Simulation summary

Q: What does RPBE give for the Fe_{Cu} defect in C16 copper dialuminide (remark: not checked against measurements)?
A: The P_min, lowest principal value of the elastic dipole tensor P_ij (P > 0 for expansion) is -3.6 eV, the intermediate principal elastic dipole component (sign convention: positive = expansive) is -1.2 eV and the highest principal component of the elastic dipole tensor, P_max (positive for expansion of the host) is -1.2 eV.

Q: What does r2SCAN+rVV10 give for the etch step (*Ge)2(*SiH)SiH + H(g) → (*Ge)2SiH2 + *SiH• (H• breaking the Si-Si dimer bond; Ge in place of two of the site's Si neighbours) on Si(100)-(2×1), with one H on each dimer atom (1.18 nm² cell)?
A: The ZPVE correction to ΔE_rxn (product relative to separated reactants) is 0.17 eV.

Q: What does TASK give for P on Si's site near the interface of SiO2 on Si(001) (located in Si, interface 1 at a distance of 3.7 Å) (remark: one site in one model; shallow levels aren't counted)?
A: The most stable charge state over the full Si bandgap is 1 e.

Q: What does HSE06-D3(BJ)//r2SCAN+rVV10 give for the etch step HF(g) → F (on 1 Ti) + H (on 1 O) (HF splitting its H-F bond, starting over Ti and O) on clean anatase TiO2(001) (in-plane supercell area: 1.28 nm2) (remark: not checked against measurements)?
A: The energy of reaction, separated reactants to product is -2.69 eV.